Simulation summary

Crystal	Space group	System	Method	Result
NiPtFe	P3m1	+1% biaxial strain parallel to (0001)	DFT (PBEsol)	ε_⊥ (normal to the (0001) plane) -0.668 %
Sc2Ba2CAs2	P-6m2	-	SevenNet-l3i5 (machine-learned potential)	E_f -0.49 eV atom⁻¹